First-principles data

Compound	Symmetry	Case	Theory	Result
CdGa$_{2}$S$_{2}$Se$_{2}$	P1	in the MnGa$_{2}$S$_{2}$Se$_{2}$ lattice	PET-OMat-S (machine-learned potential)	G$_{H}$ 21.31 GPa; E$_{Hill}$ 54.84 GPa; Poisson's ratio from the Hill-averaged bulk and shear moduli 0.287; v$_{L}$ (polycrystal) 3.903 km/s; polycrystalline transverse sound velocity 2.135 km/s; Debye temperature from elastic constants 245.5 K
MgHg$_{2}$ZnSe$_{4}$	R3m	-	GGA-PBEsol	G$_{H}$ 15.87 GPa; E$_{Hill}$ 43.23 GPa; C11 77.57 GPa; C12 41.09 GPa; C13 36.90 GPa; C33 85.25 GPa
MgGeZn$_{4}$O$_{6}$	P3	-	SevenNet-l3i5 (machine-learned potential)	G$_{H}$ 29.36 GPa; E$_{Hill}$ 79.70 GPa; C11 140.1 GPa; C12 87.01 GPa; C13 64.37 GPa; C33 130.9 GPa
SrPbW$_{2}$O$_{8}$	I$\bar{4}$	-	PET-MAD-S 1.6 (machine-learned potential)	G$_{H}$ 28.49 GPa; E$_{Hill}$ 75.81 GPa; C11 115.1 GPa; C12 68.97 GPa; C13 50.74 GPa; C33 104.0 GPa
C34H24Se2	C2/c	-	r2SCAN+D3(BJ)	G$_{H}$ 5.76 GPa; E$_{Hill}$ 15.03 GPa; Poisson's ratio from the Hill-averaged bulk and shear moduli 0.305
ordered Zr$_{0.2}$Ti$_{0.8}$S$_{2}$	P$\bar{3}$m1	-	r2SCAN+D3(BJ)	G$_{H}$ 30.19 GPa; E$_{Hill}$ 73.06 GPa; C11 152.7 GPa; C12 30.84 GPa; C13 9.58 GPa
Co3CuPtNi3	Fmmm	-	EAM (force field)	G$_{H}$ 67.89 GPa; E$_{Hill}$ 181.4 GPa; Poisson's ratio from the Hill-averaged bulk and shear moduli 0.336; v$_{L}$ (polycrystal) 4.958 km/s; polycrystalline transverse sound velocity 2.462 km/s; Debye temperature from elastic constants 366.2 K
UFe2P2 (uranium iron phosphide)	P4/nmm, no. 129	-	MACE-MPA-0 (machine-learned potential)	G$_{H}$ 71.89 GPa; E$_{Hill}$ 189.5 GPa; C11 275.5 GPa; C12 103.1 GPa; C13 130.0 GPa; C33 286.7 GPa